Calculated properties

amorphous InGaZnO₄ quenched at 3 K/ps, O atom (bonded to 1 In, 1 Ga and 1 Zn; 2.86 Å from the defect) at interstitial H (charge -1; as a hydroxyl; nearest metals Ga at 2.4 Å, Ga at 2.5 Å, Zn at 2.5 Å, Ga at 2.8 Å and In at 2.8 Å) by r²SCAN (remark: not checked against measurements; a learned potential made the glass; the structure isn't a minimum in HSE06; metals trap two of the electrons, and in HSE06 such forms are almost never as stable as charge +1; includes a lasting rearrangement of the glass; without the cell's charged background, about 0.2 eV higher per unit of positive charge; with the core hole its sign may differ) -> initial-state contribution to the O 1s binding energy shift from the average over O atoms in the defect-free film -0.21 eV, initial-state ΔBE(O 1s) vs. the same atom without the defect -0.35 eV